{"formula": "rhombohedral AgCa4Pt3", "sg": "R-3m", "xc": "PBEsol", "compression modulus [GPa]": 70}
{"formula": "cubic perovskite strontium stannate", "xc": "rigid-ion Morse (force field)", "compression modulus [GPa]": 155}
{"formula": "Ca4Pt3", "sg": "R-3m", "xc": "PBEsol", "compression modulus [GPa]": 61}
{"formula": "cubic H6IrNaRa", "sg": "F-43m", "xc": "PET-MAD-S 1.6 (machine-learned potential)", "compression modulus [GPa]": 34}
{"formula": "Ru3Co2Ni2", "sg": "Cm", "xc": "MACE-MPA-0 (machine-learned potential)", "compression modulus [GPa]": 237}
{"formula": "trigonal MgPb3Se6Sn2", "sg": "P3m1", "xc": "PBEsol", "compression modulus [GPa]": 56}
{"formula": "orthorhombic AsBGa2N2", "sg": "Imm2", "xc": "r2SCAN", "compression modulus [GPa]": 166}
{"formula": "tetragonal AlGa3La2Y2", "sg": "P-4m2", "xc": "PET-OMAD-S (machine-learned potential)", "compression modulus [GPa]": 61}
{"formula": "monoclinic GeSi5W3", "sg": "C2", "xc": "PET-OMAD-S (machine-learned potential)", "compression modulus [GPa]": 211}
{"formula": "tetragonal Ga2IrLaPd", "sg": "P4/nmm", "xc": "PET-OMAD-S (machine-learned potential)", "remark": "doubtful: it relaxed to a cell whose proportions differ from the given one's by over 8%", "compression modulus [GPa]": 115}
{"formula": "cubic AgGaLaSc", "sg": "F-43m", "xc": "PBEsol", "compression modulus [GPa]": 70}
{"formula": "monoclinic BaCaCoN2", "sg": "C2/m", "xc": "PET-OMat-S (machine-learned potential)", "compression modulus [GPa]": 56}
{"formula": "orthorhombic HgSe2Zn", "sg": "Pmn21", "xc": "PET-MAD-S 1.6 (machine-learned potential)", "compression modulus [GPa]": 52}
{"formula": "monoclinic MnMo2Nb8Re", "sg": "C2/m", "xc": "PET-OMat-S (machine-learned potential)", "compression modulus [GPa]": 200}
{"formula": "tetragonal Cd2HgSeTe2", "sg": "I-4m2", "xc": "r2SCAN", "compression modulus [GPa]": 44}
{"formula": "monoclinic Nb5Ta6", "sg": "C2/m", "xc": "PET-OMAD-S (machine-learned potential)", "compression modulus [GPa]": 162}
{"formula": "Pb3CdS4", "sg": "Pm-3m", "xc": "PET-MAD-S 1.6 (machine-learned potential)", "compression modulus [GPa]": 60}
{"formula": "orthorhombic IrMo3Ta4", "sg": "Pmmm", "xc": "HSE06", "compression modulus [GPa]": 263}
{"formula": "monoclinic PSbSnZn", "sg": "Cc", "xc": "PBEsol", "compression modulus [GPa]": 58}
{"formula": "RhPtAl2", "sg": "P4/mmm", "xc": "PBEsol", "compression modulus [GPa]": 210}
{"formula": "monoclinic C2Sc5Y", "sg": "C2/m", "xc": "r2SCAN", "compression modulus [GPa]": 71}
{"formula": "orthorhombic AuCu4Pt4", "sg": "Imm2", "xc": "EAM (force field)", "compression modulus [GPa]": 190}
{"formula": "tetragonal Ag2Cu5", "sg": "I4/mmm", "xc": "PBEsol", "compression modulus [GPa]": 148}
{"formula": "tetragonal Al3NiRh2", "sg": "P4/mmm", "xc": "r2SCAN", "compression modulus [GPa]": 201}